DFT results

Formula	Case	Functional	Remark	Infrared intensity I⊥ (per cell, field perpendicular to the surface plane) [km/mol]
trimethylsilylated amorphous SiO2 (2.1 OSiMe3 nm⁻², 2.1 OH nm⁻²)	band of the umbrella of CH3 bonded to Si (9 modes per cell), supercell cross-section 1.5 nm²	r2SCAN+rVV10	not checked against measurements; one small patch, and a learned potential made the glass	60
Si(001)-2×1 surface without adsorbates	band of the antisymmetric Ge-H stretch of GeH2 bonded to Ge (one mode per cell) at the reacting site after the step Ge2H6(g) → Ge2H5* + H* (at neighbouring atoms of two dimers in one row (bare Si and bare Si)), supercell cross-section 2.4 nm²	GGA-PBEsol	not checked against measurements; the product may have lower forms	0.7